MoRuGe4 (space group P21/m), (010) surface, 7.0 Å film | rev-vdW-DF2 | density of states within about 0.2 eV of the Fermi energy 0.400 states/eV per atom
RuAsO4 (space group I41md) | WC | density of states within about 0.4 eV of the Fermi energy 0.391 states/eV per atom
ordered Hf$_{0.5}$Ti$_{1.5}$Mn (space group P4/mmm) | PET-OMat-S (machine-learned potential) | formation energy from the elements -0.2 eV/atom
Co$_{3}$Cu$_{2}$ (space group R$\bar{3}$m) | DFT-PBEsol | volume per atom 11 Å3/atom